Calculated properties

NdGaGe2O7 (P21/c, No. 14) was studied in r2SCAN meta-GGA (remark: 4f levels left out), where its theoretical band gap equals 3.8 eV. Ba3ZnPtO6 (R-3c, No. 167) was studied in HSE06 hybrid DFT, where its theoretical band gap equals 4.3 eV. Sc2RhPt5 (Pbam, No. 55) was studied in r2SCAN meta-GGA, where its theoretical band gap equals 0.0 eV. NaEuVO4 (Cmcm) was studied in HSE06 hybrid DFT, where its theoretical band gap equals 1.1 eV.